First-principles data

1. InMg₂AgSe₄ (I4̄2m, tetragonal), Sr_Ag defect, optimal growth conditions for forming the defect: r2SCAN+rVV10 with HSE06 band edges defect formation energy E^f for a mid-gap Fermi level 1.25 eV
2. diantimony trisulfide (C2/m, monoclinic), Cl_S defect, 4i site, fractional coordinates 0.43, 0, 0.15, growth regime where this defect forms most readily: r2SCAN+rVV10 with HSE06 band edges defect formation energy E^f for a mid-gap Fermi level 0.32 eV
3. HgCuSeBr (Pmma, orthorhombic), Mg_Cu defect, equilibrated with the crystal's decomposition phases: r2SCAN+rVV10 with HSE06 band edges defect formation energy E^f for a mid-gap Fermi level 1.48 eV
4. K2NiF4-type distrontium stannate (I4/mmm, tetragonal), Li_Sr defect, optimal growth conditions for forming the defect: r2SCAN with HSE06 band edges defect formation energy E^f for a mid-gap Fermi level 1.08 eV